DFT results

hexafluoroacetylacetone (enol) adsorbed on α-cristobalite SiO2(101) with 2.4 OSiMe3 and 2.4 OH per nm², coverage 0.61 per nm², intact
functional: RPBE-D3//r2SCAN+rVV10
remark: not checked against measurements; distant slab atoms move, so it may depend on the cell's size; one of several forms of this termination; at best metastable, as a reacted form is lower in r2SCAN+rVV10
adsorption energy (negative if bound): -0.46 eV

low-density a-InGaZnO4 (ρ = 5.24 g/cm³), Zn atom (bonded to 5 O; 2.54 Å from the defect) at an O vacancy (charge +2; the missing O was bonded to 2 In and 2 Zn; nearest metals In at 2.4 Å, Zn at 2.4 Å, Zn at 2.5 Å, In at 2.7 Å and Ga at 3.4 Å)
functional: LAK on r2SCAN geometries
remark: such values missed their lab check; a learned potential made the glass
quadrupole coupling C_Q of ⁶⁷Zn: 21.0 MHz

Nb–Ba pair (neutral atoms, isolated), lowest state found, referenced to the free atoms
functional: scalar-relativistic PBE0
remark: not checked against measurements
interaction energy (1.4 Å apart): 53.66 eV
interaction energy (1.5 Å apart): 35.16 eV
interaction energy (1.6 Å apart): 22.68 eV
interaction energy (1.8 Å apart): 8.744 eV
interaction energy (2 Å apart): 2.651 eV
interaction energy (2.2 Å apart): 0.338 eV

copper interstitial in amorphous MgSiO3, defect charge +2, EF at mid-gap, mean over cells (lowest-energy site in each)
functional: PBEsol on r2SCAN geometries
remark: not checked against measurements; a learned potential made the glass; the glass settled further in some cells
solution energy (against bulk Cu): 2.81 eV
solution energy (against a free Cu atom): -1.26 eV

amorphous Si3N4 with 4.3 NH2 and 4.3 NH per nm², reaction MoOF4 → MoOF3* + F* at a full inhibitor layer of acetic acid (bound by AcOH + NH2* → C2H3O2* + NH3; 4.3 per nm²), less one molecule per cell,, 1.16 nm² cell
functional: optB88-vdW//r2SCAN+rVV10
remark: not checked against measurements; its edge-sharing tetrahedra may be unusually reactive; one patch of a glass that a learned potential made; other bonds change too; the slab has a lower form
reaction energy (from the separated reactants to the adsorbed products): -1.57 eV

SiBrCl3 on the Si-terminated C49-TiSi2(021) surface (a < c < b)
functional: rev-vdW-DF2
Cl-Si bond length within the adsorbate: 2.04 Å
Si-Br bond length within the adsorbate: 2.21 Å

a (111) superlattice of rock-salt MgO and BeO, 3 and 1 cation planes in turn, stress-free, space group C2/m, pseudocubic axes a ≤ b ≤ c
functional: LDA
remark: the same calculation in r2SCAN+rVV10 missed its lab check; the rock-salt cell is probably only metastable
soft-mode frequency along a: 402 cm-1
soft-mode frequency along b: 357 cm-1
soft-mode frequency along c: 357 cm-1
soft-mode share of the ionic permittivity along a: 0.14
soft-mode share of the ionic permittivity along b: 0.16
soft-mode share of the ionic permittivity along c: 0.16

wurtzite Al0.67Sc0.33N alloyed with Ga at 8.33% of the cation sites, Al28Sc16Ga4N48 SQS (one configuration), (0001) film strained biaxially by +3%, homogeneous +P to -P or reverse switching through the layered hexagonal structure
functional: PBEsol
remark: not checked against measurements
switching barrier: 53.3 meV per formula unit
energy of the reversed state relative to the start, with the dopants left in place: 3.0 meV per formula unit